Task: estimate the PBEsol result for rhombohedral InGaCuO4 (R3m) (+2% [0001] uniaxial strain, lateral dimensions fixed).
Answer: density of electronic states g(E) within roughly 0.2 eV on either side of the Fermi level 0.367 states/eV per atom, spin polarisation near the Fermi level -82.59 %, maximum spin magnetic moment on a single atom 0.612 Bohr magnetons, E_strained − E_unstrained 2.971 meV/atom and tension-positive uniaxial stress 4.155 GPa

Task: estimate the PBEsol result for rhombohedral ordered Mg0.5Zn0.5O (R3m) (under biaxial strain of +0.8% in the (0001) plane).
Answer: a 3.257 Å, c-axis lattice parameter 31.33 Å, D_calc 4.212 g/cm³, mean nearest-neighbor separation 1.977 Å, minimum first-shell distance around Zn 1.976 Å and distance from Zn to its farthest first-shell neighbor 1.989 Å